Computed values

PBEsol predicts that rhombohedral ordered In$_{0.125}$Ga$_{0.375}$Al$_{0.5}$N (No. 160) (remark: doubtful) has an orientationally averaged electronic relative permittivity ε$_{r}$,∞ of 5.543 and a n$_{∞}$ (orientational average) of 2.354.
PBEsol gives orthorhombic Na1 S1 Te1 Y1 (No. 65) (remark: doubtful) an orientationally averaged electronic relative permittivity ε$_{r}$,∞ of 7.718 and a n$_{∞}$ (orientational average) of 2.778.